Calculated properties

| crystal | symmetry | system | method | remark | result |
|---|---|---|---|---|---|
| ligand-exchange pathway from WOCl₄ + Zn(C₂H₅)₂ to WO(C₂H₅)Cl₃ + Zn(C₂H₅)Cl in the gas phase | - | - | transition-state theory with Eckart tunneling on ωB97M-V//ωB97X-D3(BJ) (ωB97X-V for some structures) | not checked against measurements; overstated, as the saddle lies below the reactants; another path may be far faster | log10 k at 100 °C (high-pressure limit, k in cm³ molecule⁻¹ s⁻¹) -13.0; log10 k at 200 °C (high-pressure limit, k in cm³ molecule⁻¹ s⁻¹) -13.5; log10 k at 300 °C (high-pressure limit, k in cm³ molecule⁻¹ s⁻¹) -13.9; log10 k at 400 °C (high-pressure limit, k in cm³ molecule⁻¹ s⁻¹) -14.1 |
| amorphous HfO₂ with 6.7×10¹⁴ OH/cm² | - | reaction O-[C4H12NSi]* + Hf(NEtMe)4 → O-Hf(NEtMe)3* + [C4H12NSi]NEtMe (Hf(NEtMe)4 = tetrakis(ethylmethylamido)hafnium) at a full inhibitor layer of bis(dimethylamino)dimethylsilane (bound by SiMe2(NMe2)2 + H* → SiC4H12N* + C2H7N; 1.7 per nm²), less one molecule per cell,, cell footprint 1.19 nm² | HSE06-D3(BJ)//r²SCAN+rVV10 | not checked against measurements; from a constrained structure, not a true saddle; one patch of a glass that a learned potential made | TS energy relative to separated reactants -0.29 eV |
| gas-phase silylation reaction SiH₂Cl₂ + Si₂Cl₆ → SiHCl₂SiCl₃ + SiHCl₃ | - | - | ωB97M-V//ωB97X-D3(BJ) | - | Eckart tunnelling factor κ at 100 °C for the highest TS 1; Eckart tunnelling factor κ at 200 °C for the highest TS 1; Eckart tunnelling factor κ at 300 °C for the highest TS 1; Eckart tunnelling factor κ at 400 °C for the highest TS 1 |
| aqueous [Sb(C₂O₄)(OH)₂]⁻ ion | - | seesaw, singlet, ligand bound by 2 carboxyl O; ligand, in any protonation state: oxalate | ωB97M-V/SMD//B3LYP-D4 with no outer waters | - | smallest Wiberg index between antimony and a coordinated carboxyl oxygen 0.26; highest Sb–O(carboxyl) Wiberg bond order 0.47; Sb–OH Wiberg bond index (min) 0.65; Sb–OH Wiberg bond order (highest value) 0.71 |
| W(110) (clean) vs. a-SiO₂ (4.1 OH nm⁻²) | - | initial uptake of (cyclopentadienyl)tris(dimethylamido)hafnium after the inhibitor C6H6 (100 Pa; a layer with a one-molecule gap in each cell wherever it stays), gas-phase precursor at a pressure of 10 Pa | transition-state theory on rev-vdW-DF2//r²SCAN+rVV10 (no better than guessing on published processes) | this method missed its lab check on sticking probabilities; first steps on ideal surfaces, not a film's selectivity; one patch of a glass that a learned potential made; the slab has a lower form; this approach missed its lab check on selectivity; uptake on W(110) is rough | base-10 logarithm of the uptake rate on W(110) relative to SiO₂ at 250 °C -5.2; base-10 logarithm of the uptake rate on W(110) relative to SiO₂ at 350 °C -6.1 |
| periodic bulk crystal of MgCl₂ | R-3m | etch reaction MgCl2(s) + PEt3(g) → MgCl2(PEt3)(g) | r²SCAN+rVV10 | - | ΔE_overall per atom removed 1.41 eV |
| InGaZnO₄ (IGZO) | #10 | Zn-on-In antisite defect (Zn_In), Ga and Zn ordered in rows, charge +1, spin 1, on the In site with 6 O at a mean 2.19 Å, about Cs symmetry, nucleus: In with 6 O at 2.14 to 2.22 Å, 2.19 Å from the atom with the most spin, mean of 2 alike | PBEsol on HSE06 geometries | the isotropic part lacks core polarization | Fermi contact hyperfine parameter a of ¹¹⁵In -51.0 MHz; b(¹¹⁵In) (A∥ = a + 2b) -0.13 MHz |
| zinc-blende SiGe | - | C interstitial defect (Cᵢ), an ordered alloy, charge -1, Cs symmetry, local vibrational mode: the 2nd highest of 3, mainly a stretch of Ge-C | r²SCAN | - | harmonic vibrational frequency shift on substituting ¹³C for the defect's ¹²C -24.3 cm⁻¹ |
| splitting of surface-bound NH₃ into surface-bound NH₂ and one H adatom on Mo(110) with C6H5C2H5 preadsorbed at an areal density of 1.7 nm⁻² | - | 1.75 nm² cell, PhEt: ethylbenzene | RPBE//rev-vdW-DF2 | the search may have missed a lower arrangement of the layer; any barrier to entering the layer is left out | TS energy vs. gas-phase reactant 0.50 eV |
| Y-doped SrTiO₃ perovskite with 1 Y on Ti sites and 1 interstitial hydrogen per 8 f.u. | - | stress-free P1 cell, most stable ordering found, pseudocubic frame with a ≤ b ≤ c | LDA | not checked against measurements; the cell is polar, so this may be a frozen ferroelectric's response; omits the quantum motion that keeps real SrTiO3 non-polar; includes local shifts around the defects | point-charge polarization with formal ionic charges 19.9 μC/cm² |
| Cu on Mo's site in free-standing monolayer 2H-MoS2 | - | - | r²SCAN+rVV10 | a lower bound, as the guest's own compounds aren't counted; not checked against measurements | formation energy of the neutral defect, Mo-rich, relative to face-centred cubic Cu 6.02 eV; formation energy of the neutral defect, S-rich, relative to face-centred cubic Cu 3.24 eV |
| a free-standing (011) film of 8 cation layers cut from monoclinic (P21/c) ZrO2 | - | with 1 HF taken up on each face per 38 Å² cell | r²SCAN on r²SCAN+rVV10 geometries | not checked against measurements; sensitive to the arrangement of H | vacuum-level difference ΔE_vac between the two sides (absolute value) 0.00 eV |
| [Cr(NH₃)₃(H₂O)₃]³⁺(aq) ⇌ [Cr(NH₃)₃(OH)(H₂O)₂]²⁺(aq) + H⁺(aq) | - | - | LC-ωPBE-D3(BJ)/SMD//B3LYP-D4 with no outer waters and a literature proton hydration energy | the same calculation in ωB97M-V/SMD missed its lab check; the method's mean absolute error on like measurements is 4.1 log units | dissociation constant (pKa, 25 °C) 0.6 |
| rutile stannic oxide | - | vacancy–Al defect pair (V_O–Al_Sn), energetically preferred configuration in each charge state | HSEsol | not checked against measurements | relaxation volume for q = +2, EF at the VBM -5.0 Å³; defect relaxation volume in charge state +2 at EF = E_CBM 12.1 Å³ |
| post-reaction complex for the gas-phase ligand metathesis WCl₅ + Zn(C₂H₅)₂ → W(C₂H₅)Cl₄ + Zn(C₂H₅)Cl | - | spin doublet | PBE0-D3(BJ)//ωB97X-D3(BJ) (ωB97X-V for some structures) | not checked against measurements; strong spin-orbit coupling is left out | relative enthalpy at 298 K (vs. separated reactants) -148.9 kJ mol⁻¹ |
| amorphous In-Ga-Zn oxide (In:Ga:Zn = 3:2:1) | - | O atom (bonded to 3 In and 1 Ga; 3.29 Å from the defect) at interstitial H (charge +1; as a hydroxyl; nearest metals In at 2.5 Å, In at 2.7 Å, In at 2.7 Å, In at 2.9 Å and Ga at 2.9 Å) | HSE06 on r²SCAN geometries | such values missed their lab check; a learned potential made the glass | C_Q(¹⁷O) -3.43 MHz |